{"formula": "a-GaZnO (Ga:Zn = 5:1)", "case": "Ga atom (neighbours O at 1.88, 1.92, 1.96 and 1.97 Å; H at 1.68 Å; nearest metal Zn at 2.78 Å; 1.68 Å from the defect) at an O vacancy with one H 2.3 Å away (charge 0; as H on metal; the missing O was bonded to 3 Ga; the metals nearest to the vacant site are Ga at 1.8 Å, Ga at 2.0 Å, Ga at 2.2 Å, Ga at 3.1 Å and Zn at 3.4 Å)", "xc": "HSE06 on r²SCAN geometries", "remark": "not checked against measurements; a learned potential made the glass; this method's Ga and In couplings were 30 to 70% too small in two measured radicals; the isotropic part lacks core polarization; this form is never the stable one in HSE06", "⁶⁹Ga isotropic hyperfine coupling constant [MHz]": -37.6, "principal ⁶⁹Ga hyperfine coupling constant of smallest magnitude [MHz]": -27.0, "intermediate-magnitude principal value of the ⁶⁹Ga hyperfine tensor [MHz]": -42.0, "⁶⁹Ga hyperfine principal value (largest in magnitude) [MHz]": -43.8}